{"compound": "Hf3Ti2SiC6", "space_group": "P31m, #157", "method": "PET-OMAD-S (machine-learned potential)", "remark": "doubtful: the cell and its end members may not have kept one structure", "alloy formation enthalpy from the P3m1 parent compounds HfSiC2 and HfTiC2 [meV per atom]": 26.60}